First-principles data

When K substituting for Sr (KSr) in Ba<sub>2</sub>SrTaO<sub>6</sub> (P2<sub>1</sub>/c, no. 14) (1 in 4) is calculated with DFT (LDA) (remark: doubtful: it includes the strain energy of another functional's geometry), the energy of substitution is 5.05 eV. We ran PET-OMat-S (machine-learned potential) on Ag substituting for Pt (AgPt) in Ba<sub>2</sub>PtZn<sub>3</sub>Ga<sub>4</sub> (P-4m2, no. 115) (1 in 4) and found that its energy of substitution is 0.99 eV. When Nb substituting for vanadium (Nb<sub>V</sub>) in VSe (Cmcm, no. 63) (1 in 16) is calculated with DFT (LDA) (remark: doubtful: it includes the strain energy of another functional's geometry), the energy of substitution is 0.21 eV. We ran DFT (PBEsol) on Bi substituting for Sr (BiSr) (6-fold site) in Sr<sub>3</sub>SiO<sub>5</sub> (P4/ncc, no. 130) (1 in 12) and found that its energy of substitution is 5.51 eV. We ran DFT (PBEsol) on Sb substituting for Bi (SbBi) in Ti<sub>4</sub>SnBiN<sub>2</sub> (P-6m2, no. 187) (1 in 4) and found that its energy of substitution is -0.67 eV. When Si substituting for Ge (SiGe) in Heusler FeCo<sub>2</sub>Ge (1 in 8) is calculated with SevenNet-l3i5 (machine-learned potential), the energy of substitution is -0.72 eV. We ran DFT (r2SCAN) on N substituting for C (NC) in Mn<sub>2</sub>ZnC (R-3m, no. 166) (1 in 7) and found that its energy of substitution is -0.63 eV. We ran PET-OMat-S (machine-learned potential) on Sr substituting for La in LaAuPb (Cmc21) (1 in 8) and found that its energy of substitution is 0.44 eV. When Cs substituting for Ba (site 2 of 2) in Ba3ScNb2O9 (P-3m1) (1 in 6) is calculated with DFT (r2SCAN) (remark: doubtful: it includes the strain energy of another functional's geometry), the energy of substitution is 2.51 eV. We ran r²SCAN+D3(BJ) on F substituting for O (FO) in La<sub>2</sub>BiO<sub>2</sub> (I4/mmm, no. 139) (1 in 10) and found that its energy of substitution is -0.57 eV. When Sb substituting for Te (SbTe) (next to 1 Cd and 5 Pb) in Pb<sub>5</sub>CdSe<sub>3</sub>Te<sub>3</sub> (P1, no. 1) (1 in 6) is calculated with hybrid DFT (HSE06), the energy of substitution is 1.62 eV. We ran OFR2 on Cd substituting for Al (next to 8 Al and 2 Ga) in AlGa (Amm2) (1 in 15) (remark: doubtful: it includes the strain energy of another functional's geometry) and found that its energy of substitution is 0.32 eV. We ran PET-OMat-S (machine-learned potential) on Zn substituting for Al in Fe5Al2Si (Fmmm) (1 in 8) and found that its energy of substitution is 1.20 eV. When Zn substituting for As in Cu3AsS4 (P-43m) (1 in 8) is calculated with hybrid DFT (HSE06), the energy of substitution is 0.39 eV. When Al substituting for Si (AlSi) in CuInSiO<sub>4</sub> (Imma, no. 74) (1 in 6) is calculated with DFT (PBEsol), the energy of substitution is 0.07 eV. We ran DFT (PBEsol) on a substitutional Rh dopant (RhTi) (11-fold site) in omega-phase Ti (1 in 36) and found that its energy of substitution is -1.12 eV. When Al substituting for Mo (AlMo) in MoP (P3m1, no. 156) (1 in 18) is calculated with r²SCAN+SOC (remark: doubtful: it includes the strain energy of another functional's geometry), the energy of substitution is 2.38 eV. We ran AM05 on As substituting for S (AsS) (site 2 of 2) in CdHgS<sub>2</sub> (Pmc2<sub>1</sub>, no. 26) (1 in 16) (remark: doubtful: it includes the strain energy of another functional's geometry) and found that its energy of substitution is 1.99 eV. When Rh substituting for Pt (RhPt) in Fr<sub>2</sub>PtH<sub>2</sub> (I4/mmm, no. 139) (1 in 5) is calculated with DFT (r2SCAN), the energy of substitution is 2.27 eV. When Zn substituting for Si (ZnSi) in ZrNi<sub>2</sub>Si<sub>2</sub> (I4/mmm, no. 139) (1 in 10) is calculated with PET-OMat-S (machine-learned potential), the energy of substitution is 1.53 eV. We ran AM05 on S substituting for Se (site 4 of 4) in PbSnSe2 (P2/m) (1 in 16) (remark: doubtful: it includes the strain energy of another functional's geometry) and found that its energy of substitution is 0.12 eV. When Pd substituting for Au in TiAu2Cu (P4/mmm) (1 in 16) is calculated with PET-OMat-S (machine-learned potential), the energy of substitution is -0.24 eV. When V substituting for Sc (4-fold site) in Sc5Co2Te (Fmmm) (1 in 20) is calculated with r²SCAN+SOC (remark: doubtful: it includes the strain energy of another functional's geometry), the energy of substitution is 0.23 eV. When Si substituting for Al (SiAl) in Ta<sub>2</sub>NiAl<sub>3</sub> (R-3m, no. 166) (1 in 12) is calculated with DFT (PBEsol), the energy of substitution is -0.62 eV. When Hg substituting for In (HgIn) in Cu<sub>3</sub>In (P6<sub>3</sub>/mmc, no. 194) (1 in 6) is calculated with DFT (PBEsol), the energy of substitution is 0.38 eV. When Sb substituting for Ag in AgNCO (P21/m) (1 in 8) is calculated with HSE06+D3(BJ) (remark: doubtful: it includes the strain energy of another functional's geometry), the energy of substitution is 1.49 eV. We ran PET-OMat-S (machine-learned potential) on Sc substituting for Nb (ScNb) in layered LiNbO<sub>2</sub> (1 in 8) and found that its energy of substitution is -1.06 eV. We ran DFT (LDA) on I substituting for Te (ITe) (site 2 of 7) in Ge<sub>2</sub>Sb<sub>4</sub>SeTe<sub>7</sub> (Pm, no. 6) (1 in 14) (remark: doubtful: it includes the strain energy of another functional's geometry) and found that its energy of substitution is -0.12 eV. When Si substituting for Ge (SiGe) (9-fold site) in Ta<sub>4</sub>Pt<sub>5</sub>Ge<sub>5</sub> (P1, no. 1) (1 in 10) is calculated with AM05 (remark: doubtful: it includes the strain energy of another functional's geometry), the energy of substitution is -0.33 eV. We ran DFT (LDA) on Ge substituting for Fe (GeFe) in Co<sub>2</sub>FeAl (Fm-3m, no. 225) (1 in 8) (remark: doubtful: it includes the strain energy of another functional's geometry) and found that its energy of substitution is -0.49 eV. We ran DFT (r2SCAN) on Ti substituting for Ru (TiRu) (site 1 of 3) in Ru<sub>2</sub>Ge<sub>3</sub> (P-4c2, no. 116) (1 in 16) and found that its energy of substitution is 1.32 eV. When F substituting for O (FO) (site 2 of 3) in Sr<sub>3</sub>Cu<sub>2</sub>O<sub>5</sub> (Immm, no. 71) (1 in 25) is calculated with DFT (r2SCAN), the energy of substitution is -1.79 eV.